Computed values

r2SCAN+rVV10 shifted to the HSE06 gap predicts that triclinic C12H15N3O4 (P1) has a refractive index at 589 nm in a direction 24° from the b axis of 1.55, a RI at 589 nm (vibration direction 17° from a) of 1.74 and a refractive index n for 589 nm light polarised at 43° to the c axis of 2.03.
r2SCAN predicts that orthorhombic Rh2SnSb (Pmc2_1) has an occupation n_4d per Rh atom of 8.5, an E_F-referenced center of mass of the occupied Rh 4d partial DOS of -2.62 eV, an occupation n_5s per Sn atom of 1.4, an E_F-referenced center of mass of the occupied Sn 5s partial DOS of -7.74 eV, an occupation n_5p per Sn atom of 2.5 and an E_F-referenced center of mass of the occupied Sn 5p partial DOS of -3.48 eV.
r2SCAN predicts that La7Ir2Sn2 (Imm2) has an atomic volume of 31 Å^3/atom.
r2SCAN gives BaHCl (P4/nmm) a band gap pressure coefficient of -93.3 meV/GPa, a computed volume deformation potential of the band gap a_V of 3.33 eV, a computed derivative of the smallest direct gap with respect to ln V of 3.33 eV and a bulk modulus (K) of 35.6 GPa.